compound  space group  system  theory  ΔEf [eV]
Ca3Pt4Ga4 intermetallic  I-42m, #121  neutral V_Ca defect (site 2 of 2), 33-atom cell, from the pure elements  PET-MAD-S 1.6 (machine-learned potential)  2.38
FeCoPd2 intermetallic  I4/mmm, #139  neutral V_Pd defect, 32-atom cell, from the pure elements  MACE-MPA-0 (machine-learned potential)  1.88